## Rb₃BaMg₂Cl₉ [P-3m1]
r2SCAN+rVV10 results
density-of-states mass of conduction electrons: 0.52 m_0
effective DOS Nc (T = 300 K): 9.5e+18 cm^-3
splitting between the lowest and second-lowest conduction bands: 0.85 eV
mh*: 2.9 m_0
valence-band density-of-states effective mass: 9.3 m_0
effective density of states in the valence band at 300 K: 7.2e+20 cm^-3

## ZrPd₃In₂ [P-3m1]
r²SCAN results
remark: metallic, and in good metals electrons carry most of the heat
ratio of bulk modulus to shear modulus: 4.17
P-wave velocity VP: 4.35 km/s
speed of sound (transverse waves): 1.85 km/s
vm: 2.10 km/s
Debye temp.: 239 K
κ_min: 0.66 W/m·K